PBE0-D3(BJ) run on gas-phase reaction MgCpF → MgCp + F finished: length of the Mg-F bond to the dissociating ligand before dissociation = 1.758 Å, total WMBO to the leaving ligand = 0.26, reciprocal of the compliance constant of the bond that breaks = 320 N/m, QTAIM charge of the leaving ligand in the reactant = -0.90 e, ΔE_elec for dissociation into unrelaxed fragments = 574 kJ/mol
PBE0-D3(BJ) run on the gas-phase reaction MgFCl → MgCl + F finished: length of the Mg-F bond to the dissociating ligand before dissociation = 1.746 Å, total WMBO to the leaving ligand = 0.23, reciprocal of the compliance constant of the bond that breaks = 344 N/m, QTAIM charge of the leaving ligand in the reactant = -0.89 e, ΔE_elec for dissociation into unrelaxed fragments = 558 kJ/mol
PBE0-D3(BJ) run on gas-phase reaction MgF2 → MgF + F finished: length of the Mg-F bond to the dissociating ligand before dissociation = 1.747 Å, total WMBO to the leaving ligand = 0.24, reciprocal of the compliance constant of the bond that breaks = 345 N/m, QTAIM charge of the leaving ligand in the reactant = -0.89 e, ΔE_elec for dissociation into unrelaxed fragments = 559 kJ/mol